polar orthorhombic (Pca21) HfO2, (011) film at 0% biaxial strain, uniform polarization reversal through the tetragonal structure by r2SCAN+rVV10 → transition-state volume per cation 33.25 Å3, calculated bandgap energy (at the transition state) 5.29 eV
HfO2 in the tetragonal P42/nmc structure with Be replacing 3.12% of the cations, charge-balanced by vacancies on 1.56% of the O sites, Hf31BeO63 SQS supercell, one configuration, matched to the polar phase's (111) plane at 0% biaxial strain, own lowest-energy orientation by r2SCAN+rVV10 (remark: the tetragonal cell is distorted, and is tetragonal only on average) → crystal volume per cation-sublattice site 33.13 Å3, σ_∥ (mean in-plane stress, tensile positive) 1.2 GPa
wurtzite Ga0.75Sc0.25N containing 33.3 at.% aluminum relative to total cations, stress-free, one Ga20Al16Sc12N48 SQS, homogeneous ferroelectric reversal along the path through the layered-hexagonal nonpolar reference by r2SCAN+rVV10 → transition-state volume per cation 22.20 Å3, c/a ratio in the transition-state geometry 1.297, calculated bandgap energy (at the transition state) 2.50 eV
ferroelectric HfO2 (space group Pca2_1) doped with aluminum at 12.5% of the cation sites in clusters of neighboring atoms and compensated by vacancies at 3.12% of the oxygen sites, Hf28Al4O62 cell relaxed to zero stress, P reversal in 32 f.u., lowest-energy path obtained with no constraints imposed by r2SCAN+rVV10 → transition-state volume per cation 33.02 Å3, calculated bandgap energy (at the transition state) 3.92 eV